crystal  symmetry  theory  remark  enthalpy of mixing ΔH_mix from the C2 end members Li2TaNbO6 and Na2TaNbO6 [meV atom⁻¹]
NaLiTaNbO6  No. 5  GGA-PBE  doubtful: it includes the strain energy of another functional's geometry  -5.057